First-principles data

WC run on Bi2Ir2O7 (Fd-3m), -0.75% biaxial strain in the (111) plane finished: average volume per atom = 12.4 Å³/atom